First-principles data

r2SCAN+rVV10 predicts that ZnGe2I6 [Fdd2] has an E_form of -0.4 eV/atom.